Within r2SCAN with HSE06 band edges, the Fe_Sc defect in thortveitite-type Sc₂Ge₂O₇ (remark: further charges may be stable; The perfect crystal gains by a distortion that a defect or a carrier set off in another calculation, so it is probably unstable at 0 K, and these numbers are for the undistorted form) is found to have an unpaired electron count at charge +3 of 2, an unpaired electron count at charge +2 of 3, an unpaired electron count at charge +1 of 4, an unpaired electron count at charge 0 of 5, an unpaired electron count at charge -1 of 4 and an unpaired electron count at charge -3 of 0.00. Within r2SCAN with HSE06 band edges, the Al_Sn defect in Sn₇Ti₃O₂₀ (Cmmm) (Wyckoff site 2c, atomic coordinates 0.5, 0, 0.5) (remark: further charges may be stable) is found to have an unpaired electron count at charge 0 of 1 and an unpaired electron count at charge -1 of 0.00. Within r2SCAN with HSE06 band edges, the As_Ga defect in ordered GaAs₀.₈₇₅P₀.₁₂₅ (F4̄3m) (at (0.13, 0.13, 0.13) on a 16e lattice site) (remark: further charges may be stable) is found to have an unpaired electron count at charge +2 of 0.00, an unpaired electron count at charge +1 of 1 and an unpaired electron count at charge 0 of 0.00. Interstitial V in α-Zn2V2O7 (C2/c) was studied in r2SCAN with HSE06 band edges (remark: further charges may be stable), where its unpaired electron count at charge +5 equals 0.00, its unpaired electron count at charge +3 equals 2, its unpaired electron count at charge +2 equals 1, its unpaired electron count at charge +1 equals 2 and its unpaired electron count at charge 0 equals 1. The Mg_Al defect in ordered AlSb₀.₅As₀.₅ (P4̄m2) was studied in r2SCAN+rVV10 with HSE06 band edges (remark: further charges may be stable), where its unpaired electron count at charge 0 equals 1 and its unpaired electron count at charge -1 equals 0.00. Mg on Sc's site in ScInS3 (Cmc21) was studied in r2SCAN+rVV10 with HSE06 band edges, where its unpaired electron count at charge +1 equals 0.00, its unpaired electron count at charge 0 equals 1 and its unpaired electron count at charge -1 equals 0.00. Within r2SCAN with HSE06 band edges, the Cl_O defect in V₂Sr₂O₇ (C2/m) (Wyckoff site 2c, atomic coordinates 0, 0, 0.5) (remark: further charges may be stable) is found to have an unpaired electron count at charge +1 of 0.00 and an unpaired electron count at charge 0 of 1. The Oᵢ defect in ordered Hf₀.₇₅Ti₀.₂₅O₂ (I4̄2m) was studied in r2SCAN with HSE06 band edges, where its unpaired electron count at charge +3 equals 1, its unpaired electron count at charge +2 equals 0.00, its unpaired electron count at charge 0 equals 0.00 and its unpaired electron count at charge -2 equals 0.00. Ca vacancy in CaAcAgTe3 (P21/m) was studied in r2SCAN+rVV10 with HSE06 band edges, where its unpaired electron count at charge -1 equals 1 and its unpaired electron count at charge -2 equals 0.00. The Mgᵢ defect in RuMg₂LiH₇ (P6₃/mmc) was studied in r2SCAN with HSE06 band edges (remark: further charges may be stable), where its unpaired electron count at charge +2 equals 0.00, its unpaired electron count at charge +1 equals 1 and its unpaired electron count at charge 0 equals 0.00. Ti on Nb's site in Cu3NbSe2S2 (Cmm2) was studied in r2SCAN with HSE06 band edges, where its unpaired electron count at charge 0 equals 1 and its unpaired electron count at charge -1 equals 0.00. Within r2SCAN with HSE06 band edges, Mg on Na's site in O3-NaRhO2 (R-3m) (remark: further charges may be stable) is found to have an unpaired electron count at charge +1 of 0.00 and an unpaired electron count at charge 0 of 1. The V_Ti defect in SnTiBa₂O₆ (Fm3̄m) was studied in r2SCAN with HSE06 band edges, where its unpaired electron count at charge +2 equals 0.00, its unpaired electron count at charge +1 equals 1, its unpaired electron count at charge 0 equals 0.00 and its unpaired electron count at charge -4 equals 0.00. The Al_Si defect in olivine-type Ca₂SiSe₄ was studied in r2SCAN+rVV10 with HSE06 band edges (remark: further charges may be stable), where its unpaired electron count at charge 0 equals 1 and its unpaired electron count at charge -1 equals 0.00. The V_Ge defect in tetragonal CdCu₂GeSe₄ was studied in r2SCAN with HSE06 band edges, where its unpaired electron count at charge -2 equals 2. Within r2SCAN with HSE06 band edges, the C_In defect in InAuZr (F4̄3m) is found to have an unpaired electron count at charge +1 of 0.00, an unpaired electron count at charge 0 of 1, an unpaired electron count at charge -1 of 0.00 and an unpaired electron count at charge -2 of 1.